Computed values

- Mg2Ir2Si (space group P4/mbm), (100) surface, 9.1 Å film: PBEsol vacuum work function 4.1 eV
- Nb₅Ta₈(100) surface (space group P-1), 5.2 Å film: PBEsol vacuum work function 4.1 eV
- Fe₃Si(0001) surface (space group P6₃/mmc), 8.1 Å film: vdW-DF-C09 vacuum work function 4.9 eV
- WTi₂Ge₂(100) surface (space group P4/mbm), 13.2 Å film: BEEF-vdW vacuum work function 4.4 eV